Simulation summary

formula; symmetry; system; theory; remark; result
Hf0.5Zr0.5O2 (polar orthorhombic Pca2₁) doped with Mg on 3.12% of the cation sublattice and charge-balanced by vacancies on 1.56% of O sites; -; (001) film at 0% biaxial strain, one quasi-random Zr16Hf15MgO63 cell, uniform polarization reversal with oxygen crossing the cation planes, through Pbcm; r²SCAN; "the same calculation in r2SCAN+rVV10 missed its lab check; real films switch at far lower fields"; "intrinsic coercive field from the path's steepest slope (forward) 16.5 MV/cm; intrinsic coercive field from the path's steepest slope (backward) 16.5 MV/cm"
indium(III) antimonide-I; -; boron interstitial (B(i)), in the growth that favours it most, with chemical potentials relative to the elements of 0 eV for B; r2SCAN+rVV10 with HSE06 band edges; "an unsure finite-size correction; a lower state may be missing; not checked against measurements"; "formation energy with Fermi level at valence band top (charge +1) 3.19 eV; formation energy with Fermi level at valence band top (charge -1) 4.44 eV; formation energy with Fermi level in mid gap 3.37 eV"
a-Si:H (10% H, H12Si108 cell); -; reaction Si-H + HF → Si-F + H2 of one molecule with one Si-H bond, at one 1.49 Å bond picked for a low transition state, with the attacked Si bonded to H at 1.49, H at 1.49, Si at 2.30 and Si at 2.30 Å, and the leaving H to Si at 1.49 Å, the 2nd of 2 such; r2SCAN+rVV10; "barely checked against measurements; a learned potential made the glass; other bonds change too; probably about 0.2 eV too low, to judge by coupled cluster on molecules; the highest of 2 saddles"; activation barrier (from the molecule's lowest state beside the bond) 1.45 eV
diamond-cubic Ge; Fd-3m; interstitial Mg, charge +2; PBEsol; -; "distance from Mg to Ge (the 4 nearest Ge) 2.62 Å; distance from Mg to Ge (the 5th to 10th nearest Ge) 2.90 Å"